Task: estimate the PBEsol on HSE06 geometries result for the complex formed by a Si-on-Y substitution and an O-site vacancy in cubic Y2O3 (#206) (charge state +2, total spin 1/2, Y site with CN = 6 (avg. Y–O 2.28 Å), point group ≈ C1).
Answer: net spin magnetization summed over all O sites 0.33 electrons, net spin magnetization summed over all Si sites 0.01 electrons and net spin magnetization summed over all Y sites 0.66 electrons

Q: What does r²SCAN on HSE06 geometries give for the complex formed by an O-site vacancy and an O-site vacancy in O4 Si1 Zr1 (#141) (q = -3, S = 1/2, approximately C1 symmetry)?
A: The net spin magnetization summed over all O sites is 0.20 electrons, the net spin magnetization summed over all Si sites is 0.07 electrons and the net spin magnetization summed over all Zr sites is 0.73 electrons.

Task: estimate the r²SCAN on HSE06 geometries result for Zn on Sn's site next to Zn on Sn's site in rutile SnO2 (P42/mnm) (charge -3, spin 1/2, about Cs symmetry).
Answer: net spin magnetization summed over all O sites 1.01 electrons, net spin magnetization summed over all Sn sites -0.01 electrons and net spin magnetization summed over all Zn sites 0.00 electrons

Task: estimate the HSE result for a Pt-on-Zr substitution in monoclinic ZrO2 (q = -3, S = 1/2, approximately C1 symmetry) (remark: this charge is never the stable one).
Answer: net spin magnetization summed over all O sites 0.29 electrons, net spin magnetization summed over all Pt sites 0.64 electrons and net spin magnetization summed over all Zr sites 0.06 electrons